First-principles data

boron nitride (BN) in F-43m, iron at the boron position by r²SCAN with HSE06 band edges (remark: such peaks were too low in GaN; this method missed its lab check on levels) → emission peak energy for radiative hole capture in charge state -1 3.18 eV
Ge4Se3S in P-1, fluorine at the sulfur position, ordered alloy by r²SCAN+rVV10 with HSE06 band edges (remark: such peaks were too low in GaN; this method missed its lab check on levels) → peak emission energy Eem for electron capture at charge 0 (if radiative) 0.55 eV
zinc monoselenide (ZnSe), tin at the selenium position by r²SCAN with HSE06 band edges (remark: may be too deep; such peaks were too low in GaN) → peak emission energy Eem for electron capture at charge +1 (if radiative) 1.00 eV
In4AsP3 in P-43m, molybdenum in an interstitial position, ordered alloy by r²SCAN+rVV10 with HSE06 band edges (remark: a lower state may be missing; a charge may not be stable; such peaks were too low in GaN) → emission peak energy for radiative hole capture in charge state +1 0.60 eV
zincblende GeSi in F-43m, tungsten in an interstitial position by r²SCAN with HSE06 band edges (remark: a lower state may be missing; such peaks were too low in GaN) → peak emission energy Eem for electron capture at charge +1 (if radiative) 0.67 eV
Al7ScN8 in Cm, iron in an interstitial position, ordered alloy by r²SCAN with HSE06 band edges (remark: a lower state may be missing; such peaks were too low in GaN) → emission peak energy for radiative hole capture in charge state 0 2.99 eV
YAl3N4 in Cm, Co on Al's site, an ordered alloy, on the 2a site with 4 N neighbours at a mean 1.96 Å by r²SCAN with HSE06 band edges (remark: such peaks were too low in GaN; this method missed its lab check on levels) → peak emission energy Eem for electron capture at charge 0 (if radiative) 1.35 eV
tetragonal perovskite barium metatitanate, silicon at the oxygen position, 1b site, CN = 2 (Ti), d_avg = 2.05 Å by r²SCAN with HSE06 band edges (remark: the perfect host is probably unstable at 0 K; such peaks were too low in GaN) → emission peak energy for radiative hole capture in charge state +2 2.13 eV